Calculated properties

* cyclo[CH2CH2CH2CHCH] adsorbed on Al/Co-terminated CoAl(110): optB88-vdW//rev-vdW-DF2 (remark: the same calculation in rev-vdW-DF2 missed its lab check) adsorption energy E_ads (negative = bound) -1.25 eV, formation energy referenced to gas-phase CH4 and H2 3.55 eV
* F-atom loss on electron ionization of gaseous SnFBr2 (products: SnBr2⁺ + F + 2 e⁻): ωB97M-V//ωB97X-D3(BJ) (remark: not checked against measurements) thermochemical threshold at 0 K 12.48 eV
* one H2 molecule on free-standing monolayer h-BN with a four-atom hole (one N and its three neighbours) whose 6 rim atoms each carry one H: RPBE-D3(0) on r²SCAN+rVV10 geometries (remark: r2SCAN+rVV10 missed its lab check on the few such cases measured) ΔE_ads in the physisorption well (negative when bound) -0.089 eV
* single Re atom on freestanding 1H-MoS2 monolayer with two adjacent S vacancies in the top S layer: RPBE on r²SCAN+rVV10 geometries (remark: the same calculation in r2SCAN+rVV10 missed its lab check; a second code binds it more weakly; a lower state that displaces an atom of the sheet isn't counted) maximum binding energy over all sites, relative to the free atom (positive = bound) 4.15 eV
* Al(CH3)ClF on Al/Rh-terminated RhAl(110): optB88-vdW//rev-vdW-DF2 (remark: the same calculation in rev-vdW-DF2 missed its lab check; some starts fell apart, so it may be short-lived) adsorption energy E_ads (negative = bound) -1.92 eV, E_form (ref. Al(s), CH4(g), HCl(g), HF(g), H2(g)) -3.98 eV
* freestanding (111)-oriented cubic Fm-3m HfO2 thin film with a thickness of 5 cation layers, at -3% biaxial strain, bare, held to its symmetry: r²SCAN+rVV10 (remark: this method missed its lab check; keeps its phase only while its symmetry is held) bulk-referenced out-of-plane strain between cation planes 1 and 2 (labeled from the surface, two-face average) -1.4 %, bulk-referenced out-of-plane strain between cation planes 2 and 3 (labeled from the surface, two-face average) 0.2 %
* bare Ru(0001) slab, reaction Ru(PhEt)(Et-chd) → Ru(PhEt)* + Et-chd* (Ru(PhEt)(Et-chd) = (1-ethyl-1,4-cyclohexadiene)(ethylbenzene)ruthenium) at a full inhibitor layer of ethanol (bound by EtOH → C2H5O* + ½ H2; 5.7 per nm²), less one molecule per cell,, 1.57 nm² supercell, gas pressure 10 Pa: transition-state theory on rev-vdW-DF2//r²SCAN+rVV10 (remark: not checked against measurements; from a constrained structure, not a true saddle; the inhibitors move aside, over an unknown barrier; the top may be a constrained point on the way into the layer; with estimated vibrations) activation energy for reaction out of the adsorbed state from the Arrhenius equation at 250 °C 1.93 eV, log10 of the forward rate constant from the adsorbed state (s⁻¹) at 250 °C -5.0, log10(k_−1/s⁻¹) for the reverse step at 250 °C 8.2, base-10 logarithm of the per-site forward rate in s⁻¹ at 250 °C, assuming no reverse reaction -15.8
* amorphous InGaZnO4 of low density (5.24 g/cm³), O atom (bonded to 1 In and 2 Ga; 3.13 Å from the defect) at an O vacancy holding two H (charge +2; as one H on metal and a hydroxyl; the missing O was bonded to 2 In and 2 Zn; nearest metals In at 2.0 Å, In at 2.2 Å, Zn at 2.2 Å, Zn at 2.3 Å and Ga at 3.4 Å): DFT-r2SCAN (remark: such values missed their lab check; a learned potential made the glass) electric quadrupole coupling constant C_Q of the O-17 nucleus 5.08 MHz, η_Q 0.33
* K single atom on defective free-standing 1H-MoS2 monolayer with a four-atom vacancy (1 Mo + 3 neighbouring S) cut from the upper side: rev-vdW-DF2 on r²SCAN+rVV10 geometries (remark: the same calculation in r2SCAN+rVV10 missed its lab check) maximum binding energy over all sites, relative to the free atom (positive = bound) 2.71 eV, energy of the transition state for crossing the sheet, with the free atom as zero 0.70 eV, most favourable site energy, adatom on the perfect sheet taken as zero -1.09 eV, transition-state energy for passing through the sheet, relative to an adatom on the pristine sheet 2.32 eV
* H-terminated Si(111) except at the reaction site, reaction SiH3CH3(g) → SiH3* + CH3* (dissociative adsorption) at two neighbouring top atoms (bare Si and bare Si), 1.15 nm² slab cell: r²SCAN+rVV10 (remark: not checked against measurements) E_ads before reaction (negative = bound) -0.29 eV, reaction energy relative to the separated reactants -2.54 eV
* cyclo[CH2CH2CH2CH2CH2]* → cyclo[CH2CH2CH2CH2CH]* + H* on Ir(111): harmonic transition-state theory on RPBE//rev-vdW-DF2 log10 k_b (s⁻¹ per site, unit coverages) at 300 °C 9.0, log10 of the reactive sticking coefficient at 300 °C -12.8
* Si3Ge (P-4m2) with a substitutional Bi concentration of 7.5×10²⁰/cm³ (2.08% of Si lattice sites), ordered alloy, periodic array of neutral dopants, site beside 2 Si and 2 Ge, at the undoped r2SCAN lattice, site symmetry mm2: DFT-r2SCAN (remark: not checked against measurements; another form is close in energy, and other methods may prefer it) mean bond distance between the bismuth atom and its first neighbours 2.652 Å, shortest nearest-neighbour bond length at the bismuth atom 2.633 Å, longest bond length around Bi 2.671 Å, displacement of the Bi atom from its ideal lattice site 0.01 Å, average nearest-neighbor distance of the replaced atom in the undoped crystal 2.379 Å